With ωB97M-V/SMD//B3LYP-D4, we obtain for the GaCl2(H2O)-AsH2 cluster model of GaAs at the first transition state of gallium–arsenic bond scission by OH⁻ in water (3 further explicit waters, etchant at 1 mol/L, hydrolysis; at this point: Ga-As breaks) a Ga-As Wiberg bond order (bond to the leaving group) of 0.16, an intrinsic atomic orbital charge on the central Ga of 0.99 e and an intrinsic atomic orbital charge on the leaving As of -0.68 e. With optB88-vdW//r2SCAN+rVV10, we obtain for the reaction MoF6 → MoF5* + F* at a full inhibitor layer of pyridine (bound by pyridine → C5H4N* + ½ H2; 4.7 per nm²), less one molecule per cell, on clean W(110) (lateral cell area: 1.48 nm²) (remark: not checked against measurements; the inhibitors move aside, over an unknown barrier) a reaction energy (from the separated reactants to the adsorbed products) of -3.14 eV. Calculations on a 2-atom W cluster on TiN(111), with a full layer of O in the places of the next N, and H on one O in three (not reacted with the substrate) with GGA-PBEsol (remark: the same calculation in r2SCAN+rVV10 missed its lab check; rests on an intact structure that is metastable against reacting with the surface; an idealized termination) yield an energy of the heaped or upright form less the flat-lying form of 0.16 eV. With B3LYP-D4/C-PCM, we obtain for the third transition state in the aqueous cleavage of the Si-O bond of SiF3-OSiH3 (a cluster model of SiO2) by HF with acetic acid (3 further explicit waters, etchant at 1 mol/L, its parts already together, associative path; at this point: Si-O breaks) a Si-O distance (bond to the leaving group) of 3.064 Å and a magnitude of the imaginary frequency of 69 cm-1. With binary-encounter-Bethe (BEB) theory on Hartree-Fock orbitals with an ωB97M-V threshold, we obtain for gaseous GaEtCl (name: chloro(ethyl)gallium) (remark: not checked against measurements) an electron-impact ionization rate coefficient (Maxwellian electrons, kT = 2 eV) of 4.4e-16 m³/s, an electron-impact ionization rate coefficient (Maxwellian electrons, kT = 3 eV) of 3e-15 m³/s, an electron-impact ionization rate coefficient (Maxwellian electrons, kT = 5 eV) of 1.8e-14 m³/s and an electron-impact ionization rate coefficient (Maxwellian electrons, kT = 10 eV) of 8.6e-14 m³/s. Calculations on off-center H_Al in scandium trialuminide (Al3Sc) in Pm-3m with RPBE + defect scattering theory (remark: not checked against measurements) yield a residual resistivity in the dilute limit of 9.70 μΩ cm per at.%. Calculations on the gas-phase dissociative ionization e⁻ + Ru(allyl)I(CO) → Ru(allyl)(CO) + I⁺ + 2 e⁻ with ωB97M-V//ωB97X-D3(BJ) (remark: not checked against measurements; includes a large, rough spin-orbit shift) yield a thermochemical threshold energy at 0 K of 13.03 eV. Calculations on a cadmium substitutional on aluminum in alpha-aluminum(III) oxide in R-3c (net magnetization 2 μB (q = +1), 1 μB (q = 0)) with r2SCAN + one-dimensional multiphonon theory with HSE06 coupling (remark: the carrier changes its orbital on the way; a real capture probably passes through an excited state; such values missed their lab check badly, and real capture can be far faster) yield a direct multiphonon capture cross-section at 300 K (hole capture at charge 0) of 1.9e-15 cm². With r2SCAN meta-GGA, we obtain for a Zn atom (neighbours O at 1.93, 1.95, 1.95 and 2.11 Å; nearest metal Zn at 2.75 Å; 3.79 Å from the defect) at an O vacancy (charge +1; the missing O was bonded to 1 Ga and 2 Zn; nearest metals Ga at 1.6 Å, Zn at 1.8 Å, Zn at 2.3 Å, Ga at 3.1 Å and Ga at 3.5 Å) in amorphous gallium zinc oxide with an atomic Ga:Zn ratio of 1:1 (remark: a learned potential made the glass; this form is never the stable one in HSE06) a net s spin on the atom (in its PAW sphere) of -0.001 electrons, a net p spin on the atom (in its PAW sphere) of -0.001 electrons and a net d spin on the atom (in its PAW sphere) of 0.001 electrons. With r2SCAN+rVV10, we obtain for the reaction Si-N + H2 → Si-H + H-N of one molecule with one Si-N bond in amorphous Si36N22C28H54 (SiCN:H, [H] = 39 at.%) (at one 1.77 Å bond picked as typical, with the attacked Si bonded to 1 N and 3 C, and the leaving N to 3 Si at angles of 113° and 119° to the bond, with the molecule beside it, before it reacts) (remark: the glass is a bond-switching model) a distance from the attacked Si to the leaving N of 1.77 Å, a distance from the attacked Si to the molecule's attacking H of 6.04 Å, a distance from the molecule's attacking H to the transferred H of 0.75 Å and a distance from the leaving N to the transferred H of 5.49 Å. With r2SCAN-D4//ωB97X-D3(BJ), we obtain for the gas-phase dissociative ionization e⁻ + EtPO3H2 → CH3CH2PO2OH + H⁺ + 2 e⁻ (parent molecule: ethylphosphonic acid) (remark: not checked against measurements) a thermochemical threshold energy at 0 K of 18.03 eV. With scalar-relativistic r2SCAN, we obtain for a two-atom system of uncharged Li and K in free space (lowest-energy electronic solution found, vs. two non-interacting atoms) (remark: not checked against measurements) an interaction energy (2 Å apart) of 1.267 eV, an interaction energy (2.2 Å apart) of 0.679 eV, an interaction energy (2.4 Å apart) of 0.237 eV, an interaction energy (2.6 Å apart) of -0.093 eV and an interaction energy (2.8 Å apart) of -0.325 eV.